DFT results

| Crystal | Space group | Functional | Distance to the next valence band of its spin [eV] |
|---|---|---|---|
| MnScInSe3 | Cmcm | r²SCAN+rVV10 | 0.23 |
| La3Fe2Cr2CmO12 | Pmm2 | r²SCAN+U | 0.01 |
| BaUO3 | Imma | r²SCAN+U | 0.10 |
| CaCoN | P4_2/mmc | r2SCAN | 0.15 |